Formula & Case & Theory & ⁶⁹Ga nuclear quadrupole coupling eQV_zz/h [MHz] & ∫(ρ↑ − ρ↓) dV over the atom's Voronoi cell [electrons] \\
\hline
wurtzite GaN & Si-N pair (Si_Ga–Nᵢ), charge +1, spin 1/2, about Cs symmetry, nucleus: Ga with 4 N at 1.93 to 1.95 Å, 4.55 Å from the atom with the most spin, mean of 2 alike & r²SCAN on HSE06 geometries & -5.50 & 0.003 \\